IrNbTaTi [F-43m], -1.5% biaxial strain in the (001) plane, other dimensions held
functional: DFT-HSE06
density of states within about 0.2 eV of the Fermi energy: 0.618 states/eV per atom
average Fermi velocity: 4.349 10⁵ m/s
energy difference ΔE with respect to the unstrained lattice: 12.85 meV atom⁻¹
mean in-plane normal stress in the tension-positive convention: -8.825 GPa

TaNb2W3C3 [P3m1]
functional: DFT-PBEsol
bulk modulus K: 287 GPa

AgGaSe4Si [I-4]
functional: HISS
calculated minimum direct band gap: 3.255 eV

Ni8V [I4/mmm]
functional: PBEsol+DMFT
largest long-lived d-shell local moment in the paramagnetic state: 0.174 μ_B
largest unscreened (instantaneous) d-shell local moment: 1.884 μ_B
effective mass enhancement: 1.780

MgO [P63/m]
functional: DFT-HSE06
calculated energy gap: 4.88 eV
experimental value: MgO (Fm-3m): band gap = 7.7 eV (direct, optical)

PdNiO2 [R-3m]
functional: WC
lowest optical phonon frequency at Γ (imaginary shown as negative): 141.8 cm^-1

AlMg2Pd2 [Immm]
functional: DFT-HSE06
calculated energy gap: 0.00 eV

Sr2HfO4 [Pbam]
functional: DFT-r2SCAN
lowest optical phonon frequency at Γ (imaginary shown as negative): 59.55 cm^-1
mean high-frequency relative permittivity: 3.721
long-wavelength refractive index n_∞ averaged over polarisation directions: 1.929

NiPtTiZn [I-4m2], -2.25% uniaxial strain along [100]
functional: DFT-PBEsol
lowest optical phonon frequency at Γ (imaginary shown as negative): 144.8 cm^-1

CsHIORb [Cm]
functional: DFT-PBEsol
density ρ: 3.834 g/cm3
nearest-neighbor distance averaged over all atoms: 2.121 Å
unit-cell edge length a: 15.03 Å
cell length b: 4.545 Å
lattice constant c: 4.618 Å
conventional unit cell angle β: 95.98 deg

rocksalt OSr [Fm-3m]
functional: DFT-HSE06
remark: doubtful: it includes the strain energy of another functional's geometry
formation energy from the elements: -2.76 eV per atom
experimental value: formation enthalpy = -591.3 kJ/mol (298 K)

AgSSeY [Cmm2]
functional: PET-MAD-S 1.6 (machine-learned potential)
volume per atom: 23.2 Å3/atom

LiPdAu6 [I4/mmm]
functional: WC
remark: doubtful: it includes the strain energy of another functional's geometry
formation energy from the elements: -0.17 eV per atom

In3Mg [Fmmm]
functional: TM
density of states within about 0.4 eV of the Fermi energy: 0.410 states/eV per atom

InN4ScY2 [I4/mmm]
functional: DFT-r2SCAN
volume per atom: 13.5 Å3/atom

GaIn [Cmcm], on the lattice of InAl
functional: DFT-r2SCAN
calculated energy gap: 0.00 eV